DFT results

According to r2SCAN, Cu3VTeS3 (R3m) has a static permittivity of 8.

According to r2SCAN, Zr$_3$Ba$_2$O$_8$ (C2/m, No. 12) has a static permittivity of 17.

According to r2SCAN, BaCaV₂O₇ (Pnma, #62) has a static permittivity of 13.

According to r2SCAN, ZrCuSiAs-type ZnLaAsO has a static permittivity of 24.

At the r2SCAN level, Mg$_5$CaS$_6$ (C2/m, No. 12) shows a static permittivity of 15.

According to r2SCAN, ZnBeSi$_2$As$_4$ (I-4, No. 82) has a static permittivity of 12.

According to r2SCAN and r2SCAN+rVV10, Ge2OF4 (Cc) has a static permittivity of 6.

At the r2SCAN and r2SCAN+rVV10 level, B2S2O9 (C2) shows a static permittivity of 5.

At the r2SCAN level, Cs$_3$GeF$_7$ (P4/mbm, No. 127) shows a static permittivity of 8.

According to r2SCAN and r2SCAN+rVV10, ScBi$_3$S$_6$ (R-3, No. 148) has a static permittivity of 33.

According to r2SCAN, SrMg2MoN4 (Pmn21) has a static permittivity of 11.

At the r2SCAN+U and HSE06 level, Mn$_4$Be$_3$Si$_3$O$_{12}$Se (P-43n, No. 218) shows a static permittivity of 7.

According to r2SCAN, LaSb$_5$O$_{12}$ (R-3m, No. 166) has a static permittivity of 12.

At the r2SCAN and r2SCAN+rVV10 level, ordered Mg$_{0.5}$Cd$_{0.5}$SnAs$_2$ (I-4, No. 82) shows a static permittivity of 14.

At the r2SCAN and r2SCAN+rVV10 level, BaLaCuTeS2 (Cmcm) shows a static permittivity of 13.

According to r2SCAN, ordered LiTa$_{0.5}$Nb$_{0.5}$O$_3$ (P4mm, No. 99) has a static permittivity of 31.

At the r2SCAN level, RhAl$_3$S$_6$ (R-3, No. 148) shows a static permittivity of 16.

According to r2SCAN+U and HSE06, Na2Li3FeO4 (Pnnm) has a static permittivity of 10.

According to r2SCAN, LaCa$_2$SbO$_6$ (Pc, No. 7) has a static permittivity of 18.

According to r2SCAN, ordered Hf$_{0.5}$Zr$_{0.5}$GeO$_4$ (I-4m2, No. 119) has a static permittivity of 14.

At the r2SCAN level, Y2AgAuO4 (P-6m2) shows a static permittivity of 10.

At the r2SCAN+U and HSE06 level, Cr$_2$BaO$_4$ (Pmmn, No. 59) shows a static permittivity of 11.

At the r2SCAN+U and HSE06 level, LaMnF5 (C2/c) shows a static permittivity of 9.

According to r2SCAN and r2SCAN+rVV10, LiInI$_4$O$_{12}$ (P-1, No. 2) has a static permittivity of 11.

At the r2SCAN and r2SCAN+rVV10 level, AuYTe$_2$ (Ima2, No. 46) shows a static permittivity of 29.

At the r2SCAN level, Bi$_6$O$_8$S (R-3, No. 148) shows a static permittivity of 33.

At the r2SCAN level, SrMgGe (Pnma) shows a static permittivity of 28.

At the r2SCAN level, WTiMgBa$_3$O$_9$ (P6$_3$mc, No. 186) shows a static permittivity of 20. As measured, WTiMgBa3O9 (phase not stated) has a static permittivity of 15.4 (ceramic, at microwave frequency).

According to r2SCAN, CaP$_2$N$_4$ (Cc, No. 9) has a static permittivity of 11.

At the r2SCAN+U+rVV10 and HSE06 level, NiCs$_2$O$_2$ (I4/mmm, No. 139) shows a static permittivity of 7.

According to r2SCAN, K4Al3Si3O12Cl (P-43n) has a static permittivity of 4.

At the r2SCAN+U and HSE06 level, Fe$_3$Ba$_2$O$_8$ (P-1, No. 2) shows a static permittivity of 19.